Within PBEsol on HSE06 geometries, the Ga-As pair (GaAs–AsGa) in zinc-blende GaAs (charge +1, spin 1/2, about Cs symmetry, nucleus: Ga with 4 As at 2.45 to 2.47 Å, 6.17 Å from the atom with the most spin, mean of 2 alike) (remark: probably depends on the cell's size; sensitive to the k-mesh) is found to have a net spin on the atom (in its Voronoi cell) of 0.017 electrons. Within rev-vdW-DF2, the band of the O-H stretch of weakly hydrogen-bonded OH bonded to Si (one mode per cell) at the reacting site after the step Si-O-H* + HfCl4 → Si-O-HfCl3* + HCl (earlier: SiCl4 binds at O-H and loses Cl as HCl, then H2O replaces the grafted group's Cl with OH, releasing HCl (three times)) on α-cristobalite SiO₂(101) slab bearing 4.9 single silanols (≡Si-OH) per square nanometer of surface (1.6 nm² cell) (remark: the product may have lower forms) is found to have a mean length of the stretching bonds of 0.985 Å. Within r2SCAN on HSE06 geometries, the H-Ti pair (Hᵢ–Ti_Ga) in monoclinic Ga₂O₃ (charge +1, spin 1/2, on the Ga site with 6 O at a mean 2.00 Å, about C1 symmetry, nucleus: H with 1 O at 0.98 Å, part of the defect, 2.86 Å from the atom with the most spin) is found to have an isotropic ¹H hyperfine coupling a of 0.73 MHz, an axial ¹H hyperfine coupling b (A∥ = a + 2b) of 3.23 MHz and a net spin on the atom (in its Voronoi cell) of 0.001 electrons. amorphous indium gallium oxide (3:1 In:Ga) with one O replaced by Cl (at an O site originally bonded to Ga at 1.89 Å, Ga at 1.98 Å, In at 2.15 Å, In at 2.45 Å) was studied in DFT (r2SCAN) (remark: a learned potential made the glass; not checked against measurements; one site in one model; includes a lasting rearrangement of the glass), where its Fermi level, counted upwards from the conduction band minimum, at which the ion takes two electrons and parts into a neutral O vacancy and a distant ion (charge +1) equals 1.19 eV. Within HSE06 on r2SCAN geometries, an O atom (bonded to 1 In, 1 Ga and 2 Zn at 1.88 to 2.25 Å) in amorphous In-Ga-Zn oxide (In:Ga:Zn = 2:1:2) (defect-free, quenched sample 6) (remark: such values missed their lab check; a learned potential made the glass) is found to have a quadrupole coupling C_Q of ¹⁷O of 3.41 MHz. Within binary-encounter-Bethe (BEB) theory on G0W0 levels//ωB97X-D3(BJ), gaseous CuCp(NH3) (name: ammine(cyclopentadienyl)copper) (remark: not checked against measurements) is found to have an electron-impact ionization rate coefficient (Maxwellian electrons, kT = 2 eV) of 1.4e-15 m³/s, an electron-impact ionization rate coefficient (Maxwellian electrons, kT = 3 eV) of 7.3e-15 m³/s, an electron-impact ionization rate coefficient (Maxwellian electrons, kT = 5 eV) of 3.5e-14 m³/s and an electron-impact ionization rate coefficient (Maxwellian electrons, kT = 10 eV) of 1.5e-13 m³/s. An O atom (bonded to 1 In and 2 Ga; 2.61 Å from the defect) at an O vacancy holding one H (charge -1; as H on metal; the missing O was bonded to 1 In and 2 Ga; nearest metals In at 1.8 Å, Ga at 1.8 Å, Ga at 2.4 Å, Ga at 3.2 Å and Ga at 3.3 Å) in amorphous In-Ga-Zn oxide (In:Ga:Zn = 1:4:1) was studied in HSE06 on r2SCAN geometries (remark: such values missed their lab check; a learned potential made the glass; metals trap two of the electrons, and in HSE06 such forms are almost never as stable as charge +1), where its quadrupole coupling C_Q of ¹⁷O equals 5.24 MHz. cubic rocksalt (B1) GaN with magnesium and tin substituting 25% and 25% of the cations, respectively (stress-free, one quasi-random Ga24Mg12Sn12N48 cell) was studied in DFT-PBEsol (remark: the same calculation in HSE06 missed its lab check), where its theoretical band gap (counting any defect levels) equals 1.25 eV. Within hybrid DFT (HSE06), substitutional Hg on the Sn site (HgSn) in rutile SnO₂ (charge 0, spin 1, about D2h symmetry, nucleus: Sn with 6 O at 2.04 to 2.07 Å, 3.23 Å from the atom with the most spin, mean of 2 alike) (remark: the isotropic part lacks core polarization) is found to have a principal ¹¹⁹Sn hyperfine value (smallest in size) of 126 MHz, a principal ¹¹⁹Sn hyperfine value (middle in size) of 130 MHz and a principal ¹¹⁹Sn hyperfine value (largest in size) of 131 MHz. the gas-phase abstraction Zn(CH3)2 + Cl → Zn(CH2)(CH3) + HCl was studied in ωB97X-D3(BJ), where its C-H distance (reacting bond in the first reactant) equals 1.10 Å, its C-H Mayer bond order (reacting bond in the first reactant) equals 0.96, its Hirshfeld charge on the Zn in the first reactant equals 0.48 e and its Hirshfeld charge on the C at the reaction site in the first reactant equals -0.32 e. (001)-oriented polar orthorhombic HfO₂ (space group Pca2_1) between short-circuited (110)-oriented molybdenum electrodes (8 cation planes thick, bcc Mo strained to fit the film, abrupt single-domain model, polarization counted from cubic fluorite, with 1/2 O removed for each outermost cation at its top interface, polarized toward the top interface) was studied in r2SCAN+rVV10 (remark: not checked against measurements), where its out-of-plane electric field in the film (negative if it opposes the polarization) equals -4.4 MV/cm. Within transition-state theory with Eckart tunneling on PW6B95-D3(BJ)//ωB97X-D3(BJ), the gas-phase oxidative addition of HCl to IrH(PF₃)₃ to form IrH₂Cl(PF₃)₃ (remark: the same calculation in ωB97M-V missed its lab check on rates; may be far slower at low pressure) is found to have a log10 of the rate constant in cm³ molecule⁻¹ s⁻¹ (100 °C, high-pressure limit) of -15.1, a log10 of the rate constant in cm³ molecule⁻¹ s⁻¹ (200 °C, high-pressure limit) of -14.8, a log10 of the rate constant in cm³ molecule⁻¹ s⁻¹ (300 °C, high-pressure limit) of -14.6 and a log10 of the rate constant in cm³ molecule⁻¹ s⁻¹ (400 °C, high-pressure limit) of -14.5. Within DFT (r2SCAN), Ho-doped monoclinic HfO₂ (P21/c) with Ho on 18.8% of cation sites and charge-compensating vacancies on 4.69% of O sites (stress-free, one quasi-random Hf26Ho6O61 cell) (remark: not checked against measurements; the polar phase is strongly distorted) is found to have an energy relative to the polar Pca21 phase of -19.2 meV per formula unit. Within r2SCAN with HSE06 band edges, substitutional K on the Al site (KAl) in ordered Ga₀.₂₅Al₀.₇₅P in P4̄3m, cubic (an ordered alloy) is found to have a transition level above valence band (+1/0) of 0.63 eV and a transition level below conduction band (+1/0) of 1.67 eV. Within HSE06 on r2SCAN geometries, an O atom (bonded to 1 In and 2 Ga; 3.82 Å from the defect) at interstitial H (charge -1; as H on metal; nearest metals Ga at 1.9 Å, Ga at 2.0 Å, In at 2.0 Å, Zn at 2.6 Å and In at 3.3 Å) in amorphous In-Ga-Zn oxide (In:Ga:Zn = 2:3:1) (remark: such values missed their lab check; a learned potential made the glass; usually not the lowest form at this charge) is found to have a quadrupole coupling C_Q of ¹⁷O of 4.09 MHz. The O-P pair (Oᵢ–P_Ge) in diamond-cubic Ge in Fd3̄m, cubic (at the measured lattice, charge +1, Cs symmetry, atom: the defect's O, with 1 P and 1 Ge as neighbours) was studied in DFT (r2SCAN), where its on-site force constant (stiffest axis, with all other atoms held) equals 45.2 eV/Å², its on-site force constant (middle axis, with all other atoms held) equals 4.49 eV/Å² and its on-site force constant (softest axis, with all other atoms held) equals 0.90 eV/Å².